monoclinic ordered In$_{1.75}$Ga$_{0.25}$Sn [C2/m, No. 12]
functional: DFT-r2SCAN
average Bader volume per In atom: 26.5 Å^3
average Bader volume per Ga atom: 22.8 Å^3
average Bader volume per Sn atom: 30.8 Å^3

SrScMg2In4 [R-3m]
functional: DFT-r2SCAN
Bader partial charge averaged over Sr sites: 1.38 e
Bader partial charge averaged over Sc sites: 1.36 e
Bader partial charge averaged over Mg sites: 1.44 e
Bader partial charge averaged over In sites: -1.41 e

monoclinic Ca$_{2}$YNbO$_{6}$ [P2$_{1}$/c, No. 14]
functional: DFT-r2SCAN
average Bader volume per Ca atom: 11.9 Å^3
average Bader volume per Y atom: 12.1 Å^3
average Bader volume per Nb atom: 8.8 Å^3
average Bader volume per O atom: 14.3 Å^3

NaBa4Bi3O12 [Im-3m]
functional: DFT-r2SCAN
E(VB) − E(VB−1): 0.00 eV

C26H28O4 [P-1]
functional: r2SCAN+rVV10
effective electron mass at 27° to the b* axis: 2.8 m_0
conduction-band effective mass at 5° from [10−1]: 9.4 m_0

monoclinic C$_{14}$H$_{12}$Br$_{2}$O$_{6}$Zn [C2/c, No. 15]
functional: r2SCAN+rVV10
E(VB) − E(VB−1): 0.00 eV

Na4BaCu3F12 [Im-3]
functional: r2SCAN shifted to the HSE06 gap
photon energy at which the direct absorption coefficient reaches 10 μm⁻¹: 7.71 eV
589 nm absorption coefficient due to k-conserving transitions: 0.00 per μm
photovoltaic efficiency limit of a 0.5 μm film from direct optical transitions: 0.0 %

starkeyite (MgSO$_{4}$·4H$_{2}$O)
functional: r2SCAN+rVV10 shifted to the HSE06 gap
photon energy at which the direct absorption coefficient reaches 1 μm⁻¹: 8.04 eV
calculated energy difference ΔE (absorption onset minus band gap): 0.61 eV
photon energy at which the direct absorption coefficient reaches 10 μm⁻¹: 9.37 eV
589 nm absorption coefficient due to k-conserving transitions: 0.00 per μm
photovoltaic efficiency limit of a 0.5 μm film from direct optical transitions: 0.0 %

monoclinic PdSiP [C2/m, No. 12]
functional: DFT-r2SCAN
E$_{f}$: -0.36 eV atom⁻¹

triclinic C$_{20}$H$_{16}$Br$_{2}$ [P-1, No. 2]
functional: r2SCAN+rVV10
C$_{24}$: -1.7 GPa
C$_{25}$: -0.1 GPa
C$_{26}$: 2.8 GPa
C$_{34}$: -1.3 GPa
C$_{35}$: 3.4 GPa
C$_{36}$: 1.0 GPa

C4H12F10N2Th2 [P21/c]
functional: r2SCAN+rVV10
nearest-neighbour bond length d(N–H): 1.04 angstrom
nearest-neighbour bond length d(H–C): 1.08 angstrom
nearest-neighbour bond length d(H–F): 1.65 angstrom
nearest-neighbour bond length d(Th–F): 2.27 angstrom

orthorhombic Zr$_{6}$Ru$_{5}$Ir [Immm, No. 71], Ru-99 Moessbauer spectrometry
functional: DFT-r2SCAN
mean isomer shift δ with respect to metallic ruthenium: -0.07 mm/s

monoclinic ReO$_{3}$F [P2/c, No. 13]
functional: r2SCAN+rVV10
C$_{44}$: 10.7 GPa
C$_{55}$: 17.7 GPa
C$_{66}$: 17.9 GPa
C$_{15}$: 1.1 GPa
C$_{25}$: 9.0 GPa
C$_{35}$: -7.8 GPa

U3NbSb5 [P63/mcm]
functional: r2SCAN+rVV10
average Bader volume per U atom: 22.4 Å^3
average Bader volume per Nb atom: 16.9 Å^3
average Bader volume per Sb atom: 28.5 Å^3

RaBPO5 [P3221]
functional: DFT-r2SCAN
Bader partial charge averaged over Ra sites: 1.74 e
Bader partial charge averaged over B sites: 2.45 e
Bader partial charge averaged over P sites: 3.87 e
Bader partial charge averaged over O sites: -1.61 e

trigonal AgGeIO$_{6}$ [P-31c, No. 163]
functional: DFT-r2SCAN
nearest-neighbour bond length d(I–O): 1.90 angstrom
nearest-neighbour bond length d(Ge–O): 1.91 angstrom
nearest-neighbour bond length d(Ag–O): 2.47 angstrom